DFT results

r2SCAN gives a complex of a boron vacancy defect and zirconium substituting for boron in c-BAs (at the lowest point of the migration energy curve) (remark: a rival form or path lies close; not checked against measurements) a P_min (q = -2, EF at VBM), lowest principal value of the elastic dipole tensor Pij (P > 0 for expansion) of -1.5 eV, a middle eigenvalue of the elastic dipole tensor, charge state -2, EF at the valence band maximum (positive for lattice expansion) of 23.6 eV and a largest principal value of the elastic dipole tensor in charge state -2 with the Fermi level at the VBM (positive for lattice expansion) of 24.3 eV.
ωB97M-V//r²SCAN+rVV10 predicts that the ligand transfer F* + Hacac → acac* + HF, which hands acac to a top Al atom (originally bonded to 5 F) on α-AlF₃ (112̄0) (cell area 1.39 nm²) (remark: r2SCAN+rVV10 missed its lab check on barriers; a lower path may exist; the saddle may be that of another motion) has an Ea from the adsorbed state of 0.85 eV, a ΔETS (relative to the separated reactants) of -1.60 eV and an Ea,rev (from the adsorbed products) of 0.85 eV.
DD-PBE0 on HSE06 geometries predicts that Tc on Si's site in α-quartz SiO2 in P3221 (charge +1, spin 1, about C2 symmetry, nucleus: Si with 4 O at 1.59 to 1.67 Å, 3.21 Å from the atom with the most spin, mean of 2 alike) has a Voronoi spin population of the atom of 0.006 electrons.
LAK on r²SCAN geometries predicts that a Ga atom (bonded to 5 O at 1.83 to 2.22 Å) in non-crystalline Ga₂O₃ (melt-quench model no. 8, without defects) (remark: such values missed their lab check; a learned potential made the glass) has a C_Q (e²qQ/h) of ⁷¹Ga of 21.8 MHz.
r²SCAN ΔSCF on r²SCAN+rVV10 geometries gives an O atom (in C2H7O3Sn; bonded to H and Sn) of the adsorbed product of the step O-Sn(OMe)3* + H2O → O-Sn(OH)(OMe)2* + MeOH (earlier: Sn(OMe)4 monomer binds at O-H and loses OMe as MeOH) on hydroxyl-terminated wurtzite ZnO(0001) with bridging OH at a surface density of 5.6 nm⁻² (adsorbate coverage of 0.92 per nm²) (remark: its lab check passed, but had no case like this; the slab has an unscreened polarization field; the slab's own field lowers the top's lines by roughly 0.2 eV against the substrate's; the product may have lower forms) an O 1s core ionization energy (relative to the vacuum level of the surface with no adsorbate, calibrated using one experimental peak) of 534.94 eV, a ΔBE(O 1s) vs. the substrate peak of 1.66 eV and a ΔBE_initial(O 1s) vs. substrate peak of 0.20 eV.
RPBE on rescaled PBEsol geometries gives a freestanding (100) thin film (t = 2.94 nm) of Co in #225 (17-layer slab) (remark: a lower magnetic state may have been missed) an electronic density of states at the Fermi energy, N(EF) of 1.21 states/(eV atom).
HSE06 predicts that a complex of silicon substituting for hafnium and fluorine substituting for oxygen in m-HfO₂ (charge 0, spin 1/2, on the O site with 3 Hf at a mean 2.08 Å, about C1 symmetry, nucleus: O with 1 Si at 1.68 Å and 2 Hf at 2.10 to 2.18 Å, 1.68 Å from the atom with the most spin) has a ¹⁷O principal hyperfine coupling constant (smallest in magnitude) of -38.7 MHz, an intermediate-magnitude principal value of the ¹⁷O hyperfine tensor of -39.3 MHz, a largest-magnitude principal value of the ¹⁷O hyperfine tensor of -62.9 MHz and a core correction A1c to the ¹⁷O Fermi-contact hyperfine coupling of 5.51 MHz.
harmonic transition-state theory on optB88-vdW//rev-vdW-DF2 predicts that formation of cyclo[CCHCHCHCCHCHCH]* and H* from cyclo[CCH₂CHCHCCHCHCH]* on the Rh(100) facet (remark: the same calculation in rev-vdW-DF2 missed its lab check on barriers) has a log10 of the rate constant of the forward reaction in s⁻¹ at 200 °C of 8.1, a log10 of the rate constant of the forward reaction in s⁻¹ at 300 °C of 9.0, a log10 of the rate constant of the forward reaction in s⁻¹ at 400 °C of 9.6 and a log10 of the site-normalized backward rate constant in s⁻¹ at unit coverages, 300 °C of 6.9.
RPBE//rev-vdW-DF2 predicts that the reaction Ru(C2H5)Cp(CO)2* → Ru(C2H5)(CO)2* + (Cp)* on Ru(0001) precovered with 1.9 (Cp) per nm² (A = 1.59 nm²) (remark: DFT didn't follow the whole path; the reactant is unbound in this method, so this means little) has an activation barrier relative to the adsorbed reactant of 1.26 eV.
LAK on r²SCAN geometries gives an O atom (bonded to 1 In and 2 Ga; 2.95 Å from the defect) at an O vacancy holding one H (charge -1; as H on metal; the missing O was bonded to 1 In, 1 Ga and 1 Zn; nearest metals Ga at 1.5 Å, In at 1.8 Å, Zn at 2.3 Å, In at 3.4 Å and Ga at 3.6 Å) in amorphous oxide with a metal composition of In:Ga:Zn = 1:4:1 (remark: such values missed their lab check; a learned potential made the glass; metals trap two of the electrons, and in HSE06 such forms are almost never as stable as charge +1) a nuclear quadrupole coupling constant C_Q of ¹⁷O of 4.42 MHz.
HSE06 predicts that oxygen interstitial near the heterointerface of an amorphous ZrO₂ film on amorphous SiO₂ (d = 0.4 Å into a-ZrO₂ (interface 1), coordination 1 O + 1 Zr for charge +2 and 1 Si + 1 Zr for charge -2) (remark: one site in one model; a metastable level; includes a wider rearrangement of the stack; not converged with the cell's size; this method missed its lab check) has an EC − Et (-1/-2, a-ZrO₂) of 3.95 eV, an E(-1/-2) − EV, with EV of amorphous SiO₂ of 1.89 eV and an EC − Et (-1/-2, a-SiO₂) of 5.58 eV.
optB88-vdW on rev-vdW-DF2 geometries gives an ordered monolayer of the carboxylic acid C7H5F9O2 (R-COOH → RCOO* + ½ H2, R = 1H,1H,2H,2H-perfluorohexyl) on bare Ta(110) (3.72 molecules per nm², 2 per cell) (remark: not checked against measurements; noisy by about 0.05 eV) a WF of the uncoated surface of 4.99 eV.
HSE06-D3(BJ)//r²SCAN+rVV10 gives the ligand transfer F* + MoO2Cl2 → Cl* + MoO2FCl, which hands Cl to a top Li atom (originally bonded to 5 F) on LiF (100) (cell area 1.18 nm²) (remark: not checked against measurements) an E_ads of the reactant prior to reaction (more negative = stronger binding) of -0.89 eV and an energy of the separated products relative to the separated reactants of 0.22 eV.
LAK on r²SCAN geometries predicts that a Ga atom (bonded to 4 O at 1.84 to 1.89 Å) (the higher in coupling of 2 such) in Ga-Zn-O in the amorphous phase (Ga:Zn at. ratio 2:1) (melt-quench model no. 4, without defects) (remark: such values missed their lab check; a learned potential made the glass) has a C_Q (e²qQ/h) of ⁷¹Ga of 25.0 MHz.
RPBE on r²SCAN geometries gives Al migration by the vacancy mechanism in AuAl2 in Fm-3m (self-diffusion, rich limits set by the pure elements or spontaneous vacancies, ignoring other compounds) (remark: the same calculation in r2SCAN missed its lab check; diffusion in real samples may be far faster) an activation energy for diffusion including vacancy formation in the gold-rich limit of 1.72 eV and an activation energy for diffusion including vacancy formation in the aluminum-rich limit of 2.35 eV.
rev-vdW-DF2 gives a parallel bilayer of H-WTe2 on GaS in AbbA BcB stacking (stacking listed bottom to top, anions in uppercase, layers strained to a common in-plane lattice constant) (remark: not checked against measurements; sensitive to the choice of valence shells) an interlayer gap Δz between the interfacial atomic planes of 3.359 Å.